Simulation summary

With DFT (r2SCAN), we obtain for ordered BeTe<sub>0.5</sub>Se<sub>0.5</sub> (space group I-42d, No. 122) a calculated Kane energy at the minimum direct band gap of 0.00 eV.

Calculations on Ba<sub>2</sub>MgH<sub>6</sub> (space group P-3m1, No. 164) (gap: G0W0, wavelength: 589, thickness: 500) with DFT (r2SCAN) yield a calculated Kane energy at the minimum direct band gap of 0.00 eV.

With DFT (r2SCAN), we obtain for CuHgInTe<sub>3</sub> (space group Cc, No. 9) a calculated Kane energy at the minimum direct band gap of 2.89 eV.

Calculations on KScW2O8 (space group C2/m) with DFT (r2SCAN) yield a calculated Kane energy at the minimum direct band gap of 0.07 eV.